{"formula": "CaScS2", "sg": "P63/mmc", "case": "on the lattice of CaYS2", "xc": "MS2", "DOS within ~0.2 eV of EF [states/eV per atom]": 0.487}
{"formula": "LaAuSn", "sg": "P6_3mc", "case": "+2% biaxial strain in the (0001) plane", "xc": "PBEsol", "elastic strain energy [meV atom⁻¹]": 9.500, "average in-plane stress (tensile positive) [GPa]": 2.982}